DFT results

## trigonal As2HgO6 (space group No. 162)
vdW-DF results
computed E_gap: 0.5 eV

## trigonal CaO12PbSb4 (space group No. 162), +1% strain applied along the [1-100] axis
PBEsol results
average Poisson strain: -0.364 %